Calculated properties

r2SCAN+rVV10 predicts that the reaction GeH4(g) → GeH3* + H* (dissociative adsorption; GeH3 goes to the N atom and H to the Al atom) at two bonded surface atoms (bare Al and bare N) on clean AlN (101̄0) facet (1.23 nm² cell) has a Ge-N distance at the transition state (a bond that the reaction forms) of 2.36 Å, a H-Al distance at the transition state (a bond that the reaction forms) of 1.75 Å, a Ge-H distance at the transition state (a bond that the reaction breaks) of 1.71 Å and a lower bound on the transition state's imaginary frequency of 163 cm-1.